rev-vdW-DF2//r2SCAN+rVV10 predicts that the etch step (*N)SiF3 + HCl(g) → *NH + SiClF3(g) (HCl breaking the last Si-N back bond; once the site has reacted with 2 HF; the site also has a dative bond to *NH2) on NH2/NH-terminated β-Si3N4(10-10) (4.5 NH2/nm², 4.5 NH/nm²) (1.32 nm² surface cell) (remark: not checked against measurements) has a ΔE (separated reactants → separated products) of 0.11 eV.
DD-r2SCAN predicts that Se on O's site in monoclinic ZrO2 in P21/c (on the O site with 3 Zr neighbours at a mean 2.09 Å, net spin 0 μB at charge +4 and 1 μB at charge +3, in a metastable form at charge +4) (remark: it has rearranged away from the named sites; one charge is never the lowest (negative U)) has a generalized coordinate change ΔQ, charge states +4/+3 of 4.74 amu^½ Å and a largest atomic displacement between the +4 and +3 charge states of 0.48 Å.